r2SCAN+rVV10 run on Cs3In2AlTe6 in I4/mcm finished: density = 5.15 g/cm³, energy above competing phases = 9 meV/atom, cohesive energy = 3.14 eV/atom
r2SCAN+rVV10 run on NaWS4 in P2 finished: density = 4.16 g/cm³, energy above competing phases = 55 meV/atom, cohesive energy = 4.40 eV/atom
r2SCAN+rVV10 run on PaVO5 in Pnma finished: density = 4.35 g/cm³, energy above competing phases = 29 meV/atom, cohesive energy = 6.89 eV/atom
r2SCAN+rVV10 run on KMnO4 in Pnma, no spin finished: density = 2.92 g/cm³, cohesive energy = 4.20 eV/atom; vs measured: KMnO4 (Pnma): density = 2.703 g/cm³ (293 K), cohesive energy = 2203.8 kJ/mol (enthalpy of atomisation at 298.15 K)
r2SCAN+U run on Mg2MoO4 in P4_122 finished: density = 4.39 g/cm³, energy above competing phases = 30 meV/atom
r2SCAN run on ScHf6TiN10 in P-1 finished: density = 9.66 g/cm³, energy above competing phases = 77 meV/atom, cohesive energy = 7.11 eV/atom
PBEsol run on Zr8GeSi7 in Pm finished: density = 5.96 g/cm³, energy above competing phases = 4 meV/atom, states at Fermi level = 0.22 per eV per atom
r2SCAN+rVV10 run on KTh2Ga2Ge2N2 in R-3m finished: density = 6.93 g/cm³, energy above competing phases = -2 meV/atom, cohesive energy = 5.14 eV/atom, states at Fermi level = 0.34 per eV per atom
r2SCAN run on Ba2SrCa2Si2N6 in C2/c finished: density = 4.47 g/cm³, energy above competing phases = -1 meV/atom, cohesive energy = 4.95 eV/atom
r2SCAN run on Zr3N4 in I4_132 finished: density = 5.74 g/cm³, energy above competing phases = 91 meV/atom, cohesive energy = 6.88 eV/atom; vs measured: Zr3N4 (cubic (c-Zr3N4), I-43d): density = 7.15 g/cm³
r2SCAN+rVV10 run on Ba3BiO5 in C2/m finished: density = 6.66 g/cm³, energy above competing phases = 25 meV/atom, cohesive energy = 5.00 eV/atom
PBEsol run on TiVInC in P6_3mc finished: density = 6.79 g/cm³, energy above competing phases = 3 meV/atom, states at Fermi level = 0.61 per eV per atom